First-principles data

* Hf2ZrRu3 in P4/mmm: DFT-r2SCAN mean interband ε2 from 800 to 2500 nm 28